First-principles data

- a bilayer of MoSiGeN4 (N-Ge-N-Mo-N-Si-N from the bottom) on MoSiGeN4 (N-Si-N-Mo-N-Ge-N from the bottom) in AbBcBbA BaAcAaB stacking, sites lettered from the bottom, anions in capitals: optB86b-vdW (remark: not checked against measurements) valence band maximum with respect to the top-surface vacuum level -5.245 eV, conduction band edge Ec relative to the vacuum level on the upper side -4.015 eV
- an antiparallel bilayer of CdCl2 in AbC AcB stacking, sites lettered from the bottom, anions in capitals: rev-vdW-DF2 with spin-orbit coupling (remark: not checked against measurements) energy of the valence band top at the Gamma point measured from the vacuum level above -8.078 eV, layer 1 character of the valence-band maximum (bottom layer = 1) 45 %, layer 2 character of the valence-band maximum (bottom layer = 1) 55 %, conduction band edge at Γ with respect to the vacuum level above the slab -4.475 eV, fraction of the CBM probability density in layer 1 from the bottom 51 %, fraction of the CBM probability density in layer 2 from the bottom 49 %
- a bilayer of GaSe-type Ga2SSe (Se-Ga-Ga-S from the bottom) on PtSe2 in AbC BaaB stacking, sites lettered from the bottom, anions in capitals, strained to a common lattice: r2SCAN+rVV10 (remark: not checked against measurements) E_VBM − E_vac (top-side vacuum, k at 0.21 of Γ→K) -5.862 eV, layer 1 character of the valence-band maximum (bottom layer = 1) 58 %, layer 2 character of the valence-band maximum (bottom layer = 1) 42 %, conduction band minimum at 0.72 of the way along Γ–K relative to the top vacuum level -4.477 eV, fraction of the CBM probability density in layer 1 from the bottom 98 %, fraction of the CBM probability density in layer 2 from the bottom 2 %
- bilayer of GaSe-type Ga2SeTe (Se-Ga-Ga-Te from the bottom) in AbbA CbbC stacking, stacking listed bottom to top, anions in uppercase: r2SCAN+rVV10 (remark: not checked against measurements) energy of the valence band top at the Gamma point measured from the vacuum level above -5.055 eV, layer 1 character of the valence-band maximum (bottom layer = 1) 100 %, layer 2 character of the valence-band maximum (bottom layer = 1) 0.00 %, conduction band edge at Γ with respect to the vacuum level above the slab -3.696 eV, fraction of the CBM probability density in layer 1 from the bottom 17 %, fraction of the CBM probability density in layer 2 from the bottom 83 %